Computed values

zinc-blende GaP, Sn(i) diffusion, q = 0 by CCSD(T) embedded in RPA+ (remark: The region's orbitals weren't clearly set apart from the rest in both structures, so the two regions may not be alike) -> 3D migration barrier 1.06 eV